First-principles data

Within r2SCAN meta-GGA, D024 HfPd3 (P63/mmc) is found to have a CIELAB lightness of 80, a CIELAB a* of -1, a yellowness (b*) of -4 and a metric chroma C*_ab of 4. SrCaAu6 (Pm-3) was studied in r2SCAN meta-GGA, where its CIELAB lightness equals 70, its CIELAB a* equals 4, its yellowness (b*) equals -4 and its metric chroma C*_ab equals 6. CaRhP (I4₁md, tetragonal) was studied in r2SCAN meta-GGA, where its CIELAB lightness equals 77, its CIELAB a* equals -2, its yellowness (b*) equals 2 and its metric chroma C*_ab equals 3. LaPdAl₃ (Pnma, orthorhombic) was studied in r2SCAN meta-GGA, where its CIELAB lightness equals 78, its CIELAB a* equals 0.00, its yellowness (b*) equals -2 and its metric chroma C*_ab equals 2.